Calculated properties

| formula | symmetry | case | method | volume [Å³/atom] |
|---|---|---|---|---|
| Ti2NiB3 | #164 | - | r2SCAN meta-GGA | 9.8 |
| dicalcium silicide (Ca2Si) | #85 | - | r2SCAN+rVV10 | 29.6 |
| Ca2MgO3 | #44 | - | r2SCAN meta-GGA | 12.6 |
| Th3Ni3Bi4 | #160 | - | r2SCAN meta-GGA | 28.1 |
| Mg6As | #6 | - | r2SCAN meta-GGA | 22.4 |
| MgTi(BO3)2 | P-31c | - | r2SCAN+U | 9.2 |
| Cs4NaPbNS3 | #2 | - | r2SCAN meta-GGA | 40.5 |
| Ba2ScSi2O7Br | #100 | - | HSE06 hybrid DFT | 16.2 |
| Mn2Ga2O5 | P63/mmc | - | r2SCAN+U | 11.5 |
| Ba3Ru2O7 | #139 | - | r2SCAN meta-GGA | 14.4 |
| Ti2(CN2)N2 | #164 | - | r2SCAN+rVV10 | 10.4 |
| Bi2Fe2O7 | #46 | - | r2SCAN meta-GGA | 12.3 |
| Ru2Pd3Sb5 | #139 | - | r2SCAN+rVV10 | 19.3 |
| TaCo2As3 | #62 | - | r2SCAN+rVV10 | 15.7 |
| Ru2VO6 | #4 | - | r2SCAN+U | 10.3 |
| Nb2V3Sb4 | #12 | - | r2SCAN meta-GGA | 20.3 |
| SrCu2Sn2Bi4 | #65 | - | r2SCAN meta-GGA | 27.6 |
| PdTa2O7 | #65 | - | r2SCAN+rVV10 | 13.3 |
| Mg3FeInN4 | #20 | - | r2SCAN meta-GGA | 12.9 |
| MnBe6Al2 | #44 | - | r2SCAN meta-GGA | 9.6 |
| molybdenum dinitride (MoN2) | #227 | - | r2SCAN meta-GGA | 25.5 |
| Mn2Al3 | #139 | without spin polarization | r2SCAN+rVV10 | 13.0 |
| ZrMoO5 | #62 | - | r2SCAN+rVV10 | 19.2 |
| SrCa2BiN3 | #12 | - | HSE06 hybrid DFT | 21.4 |